Computed values

LAK on r²SCAN geometries run on β-Ga2O3 (C2/m) with Pb on 8.33% of the Ga sites (3.2×10²¹ cm⁻³), periodic array of neutral dopants, site beside 6 O, at the undoped r2SCAN lattice, site symmetry m, no spin-orbit coupling (remark: not checked against measurements; its carriers are neither clearly free nor bound) finished: theoretical mean energy of the minority-spin Pb s level in the gap (above the valence band edge) = 3.16 eV, theoretical bottom of the minority-spin Pb s level in the gap (above the valence band edge) = 2.47 eV, theoretical top of the minority-spin Pb s level in the gap (above the valence band edge) = 3.39 eV, filling of the minority-spin Pb s level in the gap = 1 %, share on Pb of the minority-spin Pb s level in the gap = 39 %